Calculated properties

Formula & Space group & System & Method & Remark & Electron affinity χ [eV] & experiment \\
\hline
(100)-oriented tetragonal GaInNa$_2$Se$_4$ surface & I$\bar{4}$, No. 82 & 10.1 Å thick film & HSE06 & - & 3.49 & - \\
(010)-oriented monoclinic BrO$_2$SrTl surface & P2$_1$/m, No. 11 & 6.5 Å thick film & PBEsol+D3(BJ) & - & 3.31 & - \\
InGa4N2As3 & R3m & (11-20) surface, 5.6 Å film & LDA & doubtful: the cell's symmetry or starting geometry may have kept it from a lower structure & 4.55 & - \\
(110)-oriented orthorhombic ordered GaP$_{0.5}$As$_{0.5}$ surface & Pca2$_1$, No. 29 & 9.6 Å thick film & r2SCAN & - & 4.20 & - \\
(001)-oriented monoclinic Al$_2$GeMgO$_6$ surface & C2/c, No. 15 & 10.0 Å thick film & PBEsol & - & 4.36 & - \\
(100)-oriented stannite CdCu$_2$GeS$_4$ surface & - & 8.2 Å thick film & PBEsol & - & 4.96 & - \\
Sr2HfTe4 & Pbam & (010) surface, 6.6 Å film & PBEsol & - & 3.89 & - \\
HITeZr & - & Se-on-Te substitution (SeTe) in a sheet, 1 out of 9 & r2SCAN & doubtful & 2.76 & - \\
orthorhombic In$_2$S$_3$ & Pbam, No. 55 & 2D sheet, number of layers: 2 & r2SCAN+D3(BJ) & - & 4.52 & - \\
Hf2S3Se & Pm & sheet, 1 layer & LDA & - & 5.33 & - \\
(11$\bar{2}$0)-oriented rhombohedral AlH$_6$Nd surface & R$\bar{3}$m, No. 166 & 6.3 Å thick film & HSE06 & doubtful: this k-mesh is coarse for a metal & 2.81 & - \\
(100)-oriented tetragonal CdGeK$_2$Se$_4$ surface & I$\bar{4}$, No. 82 & 11.3 Å thick film & HISS & - & 3.39 & - \\
(010)-oriented orthorhombic Ge$_2$HfO$_8$Sn surface & Cmmm, No. 65 & 9.9 Å thick film & r2SCAN+rVV10 & - & 5.29 & - \\
PbSnS2 & - & (10-10) film, about 8 Å thick ({211} on the underlying cubic axes), with Hg for the outermost Pb & HSE06 & - & 4.21 & - \\
(100)-oriented tetragonal LiO$_6$RuSr$_2$ surface & I4/m, No. 87 & 5.4 Å thick film & r2SCAN & - & 4.68 & - \\
(010)-oriented monoclinic ordered NaCl$_{0.8}$Br$_{0.2}$ surface & C2/m, No. 12 & 8.0 Å thick film & HSE06 & - & 1.73 & - \\
(010)-oriented orthorhombic MgPb$_2$SSe$_2$ surface & Imm2, No. 44 & 8.8 Å thick film & r2SCAN & - & 3.35 & - \\
(100)-oriented tetragonal ordered ZnS$_{0.4}$Te$_{0.6}$ surface & I$\bar{4}$m2, No. 119 & 4.1 Å thick film & r2SCAN & - & 3.25 & - \\
(010)-oriented orthorhombic In$_2$N$_3$Sc surface & Immm, No. 71 & 11.6 Å thick film & HSE06 & - & 2.92 & - \\
(010)-oriented monoclinic F$_3$InTl surface & C2/m, No. 12 & 8.7 Å thick film & HSE06 & - & 2.87 & - \\
(010)-oriented monoclinic Br$_5$SbSr$_4$ surface & C2/m, No. 12 & 6.9 Å thick film & r2SCAN & - & 2.65 & - \\
triclinic ISi$_2$Te$_2$ & P$\bar{1}$, No. 2 & 2D sheet, number of layers: 4 & HSE12 & - & 3.14 & - \\
(010)-oriented orthorhombic CdMgTe$_3$Zn surface & Imm2, No. 44 & 11.2 Å thick film & HSE06 & - & 3.36 & - \\
La2Se3 & P21/m & (001) surface, 8.4 Å film & HSE06 & - & 2.65 & - \\
(10$\bar{1}$0)-oriented trigonal CsKNaP surface & P$\bar{3}$m1, No. 164 & 4.5 Å thick film & r2SCAN & - & 1.43 & - \\
(110)-oriented monoclinic LaTe$_4$Tl$_5$ surface & C2/m, No. 12 & 8.9 Å thick film & HSE06 & - & 3.07 & - \\
Mo2Se3Te & C2/m & sheet, 2 layers & optB88-vdW & - & 3.86 & - \\
(0001)-oriented alpha-Ga$_2$O$_3$ surface & R$\bar{3}$c, No. 167 & 6.7 Å thick film & LDA & - & 4.60 & Ga2O3 (β): electron affinity 4 eV (bulk) \\
(010)-oriented monoclinic C$_4$Si$_3$Ti surface & Cm, No. 8 & 4.7 Å thick film & r2SCAN & - & 4.41 & - \\
(10$\bar{1}$0)-oriented trigonal P$_2$Sr$_3$ surface & P$\bar{3}$m1, No. 164 & 13.2 Å thick film & r2SCAN & - & 3.04 & - \\
Ag2ZnGeS4 & Pmn21 & (110) surface, 10.2 Å film & r2SCAN & - & 3.91 & - \\
(100)-oriented tetragonal AgO$_4$PZn surface & I$\bar{4}$, No. 82 & 10.2 Å thick film & LDA & - & 5.31 & - \\